First-principles data

Crystal, Space group, System, Theory, Remark, CBM depth below vacuum [eV], experimental value
BiSbSeTe2, P2/m, "2D slab, 2 monolayers", PBE+D3, -, 4.45, -
O3-CoNaO2(11-20), -, 10.1 Å thick film, r²SCAN, -, 3.11, -
mercury zinc fluoride HgZnF4, -, "thin (100)-oriented layer, t_film ≈ 10 Å, surface ∥ parent {110}_tet, Cl replacing the outermost F", HSE06@PBE, -, 5.93, -
AlGaBiInSb4(100), I-4, 9.6 Å thick film, HSE03, doubtful: the cell's symmetry or starting geometry may have kept it from a lower structure, 4.41, -
cubic GeTe, Fm-3m, "(100) surface, 6.0 Å film", r²SCAN, "doubtful: the cells may differ in a second way, such as a distortion that only some of them made, so their differences needn't come from the stated change", 3.42, "GeTe (R3m): electron affinity = 4.2 eV (2e+20 carriers per cm³, from Al-Al2O3-GeTe junction, tunnelling)"
CdI2-type MgBr2, -, "2D slab, 4 monolayers", PBE+D2, -, 2.73, -
In6Te5S, -, 2D slab, RPBE, doubtful, 3.56, -
Janus SnSSe, P3m1, "2D slab, 4 monolayers", PBE0@PBE, doubtful, 4.55, -